DFT results

* HfTi4N5 [R-3m]: DFT-PBE formation enthalpy -1.68 eV per atom
* BiVSe2Te2 [P2/m]: PBE+D3(BJ) formation enthalpy -0.26 eV per atom
* YGaO3 [C2/m]: MACE-MPA-0 (machine-learned potential) formation enthalpy -2.87 eV per atom
* PdPt2Se3 [Cmc2_1]: DFT-PBE formation enthalpy -0.15 eV per atom
* Hf2VSnSe8 [P-3m1]: DFT (LDA) (remark: doubtful: it includes the strain energy of another functional's geometry) formation enthalpy -0.87 eV per atom
* W2Nb2S7Se [Pm]: r²SCAN+D3(BJ) formation enthalpy -1.07 eV per atom
* Sn5SSe2Te2 [Imm2]: PET-MAD-S 1.6 (machine-learned potential) formation enthalpy -0.34 eV per atom
* ZrHfO4 [P2/c]: DFT-PBE formation enthalpy -3.44 eV per atom
* PtCoSi2 [Pmn21]: PET-OMat-S (machine-learned potential) formation enthalpy -0.59 eV per atom
* IrCoAl2 [P2_1]: DFT-PBE (remark: doubtful: it includes the strain energy of another functional's geometry) formation enthalpy -0.59 eV per atom
* NbMo2 [Fmmm]: PET-MAD-S 1.6 (machine-learned potential) formation enthalpy -0.04 eV per atom
* Mg4GeSiO8 [I-4]: DFT-PBE formation enthalpy -2.52 eV per atom
* ScBiAl2O6 [R3]: r²SCAN+rVV10 formation enthalpy -2.93 eV per atom
* Mo6SnAs [Pm-3]: AM05 (remark: doubtful: it includes the strain energy of another functional's geometry) formation enthalpy 0.03 eV per atom
* AgLi2N [P4/mmm]: PET-OMat-S (machine-learned potential) formation enthalpy -0.16 eV per atom
* Ge2InSbTe5 [Cm]: rSCAN (remark: doubtful: it includes the strain energy of another functional's geometry) formation enthalpy -0.12 eV per atom
* niobium pentoxide [Pbam]: DFT-PBE formation enthalpy -2.67 eV per atom; vs measured: Nb2O5 (phase not stated): formation enthalpy = -455.2 kcal/mol (298 K, combustion calorimetry)
* Zn5SeTe4 [R3m]: MACE-MPA-0 (machine-learned potential) formation enthalpy -0.53 eV per atom
* PtNiAu2 [P2/m]: DFT-PBE (remark: doubtful) formation enthalpy 0.12 eV per atom
* AlLuTa2O8 [P2]: DFT (r2SCAN) (remark: doubtful: it includes the strain energy of another functional's geometry) formation enthalpy -3.38 eV per atom
* PbPS3, two-dimensional (2D) nanosheet: DFT (LDA) (remark: doubtful: it includes the strain energy of another functional's geometry) formation enthalpy -0.44 eV per atom
* RuNiCuAl [P4mm]: DFT-PBEsol formation enthalpy -0.19 eV per atom
* TaZrCN [R3m]: SevenNet-0 (machine-learned potential) formation enthalpy -1.11 eV per atom
* Y2Ni5Cu5 [Pmmm]: DFT-PBE formation enthalpy -0.28 eV per atom
* CoCuAl2 [Cmmm]: LAK (remark: doubtful: it includes the strain energy of another functional's geometry) formation enthalpy -0.05 eV per atom
* LaScB4C4 [P4/m]: MACE-MPA-0 (machine-learned potential) formation enthalpy -0.39 eV per atom
* NiCu4Al2 [R3m]: DFT-PBEsol (remark: doubtful: it includes the strain energy of another functional's geometry) formation enthalpy -0.06 eV per atom
* Ga2CO [P3m1]: DFT-PBE formation enthalpy -0.45 eV per atom
* HfMoO5 [I4mm]: DFT (r2SCAN) (remark: doubtful: it includes the strain energy of another functional's geometry) formation enthalpy -2.67 eV per atom
* Mg3Cd4S2Se5 [R3m]: AM05 formation enthalpy -0.86 eV per atom
* Al2AsSb [P3m1]: WC formation enthalpy -0.25 eV per atom
* ScBN2 [P-6m2]: DFT (LDA) formation enthalpy 0.01 eV per atom